Simulation summary

HSE06 gives the +2 charge state of the peroxide created when holes self-trap in amorphous Ga2O3 (within a few Å of a VBM O site, initial bonds: O–Ga 1.78 Å, O–Ga 1.92 Å, O–Ga 1.94 Å) (remark: a learned potential made the glass; not checked against measurements, and a related check on crystals missed; a single hole may be bound too weakly; one site in one model; a lower form of another sort isn't counted) an effective correlation energy U of -1.31 eV.

r2SCAN+rVV10 gives tricarbonyl(trimethylenemethane)ruthenium adsorbed on a full inhibitor layer of butyltrihydroxysilane (bound by Si(nBu)(OH)3 + NH2* → SiC4H11O3* + NH3; 3.4 per nm²), less one molecule per cell, on amorphous Si3N4, surface groups: 4.3 NH2/nm² + 4.3 NH/nm² (surface cell area 1.16 nm²) (remark: not checked against measurements; one patch of a glass that a learned potential made; the reference layer relaxed to a lower form; the slab has a lower form) an E_ads of the molecule (negative = bound) of -0.73 eV.

HSE06 ΔSCF on r2SCAN geometries gives As on N's site next to O on N's site in wurtzite GaN in P63mc (charge +1, atom: Ga with 2 N at 1.91 Å, 1 O at 2.02 Å and 1 As at 2.25 Å, 2.0 Å from the defect) (remark: such values missed their lab check, which had only other elements) a Ga 2p core-level shift relative to the perfect crystal of 0.78 eV.

rev-vdW-DF2 gives the elementary step CHC(O)CHCO* + O* → CC(O)CHCO* + OH* on Ru(10-11) a r(C···H) of the scissile bond in the transition structure of 1.40 Å, a d(H–O) at the transition state for the incipient bond of 1.23 Å, a rigid-slab imaginary frequency at the first-order saddle point, given as a positive number of 1516 1/cm, a q_ads(TS), net Bader charge of -2.13 e and a ΔE_ZPE‡ for the forward reaction of -0.14 eV.